B2 PdCu by rev-vdW-DF2 => electronic DOS in a window of about ±0.4 eV centered on the Fermi energy 1.155 states/eV per atom